{"compound": "Bi-Zn compound Bi2Zn", "space_group": "I4/mmm", "method": "DFT-r2SCAN", "energy of formation [eV/atom]": 0.2}
{"compound": "SiSSe", "system": "isolated sheet, 180°-twisted bilayer, Se-on-Si stacking", "method": "DFT (LDA)", "remark": "doubtful", "ionization energy [eV]": 6.0}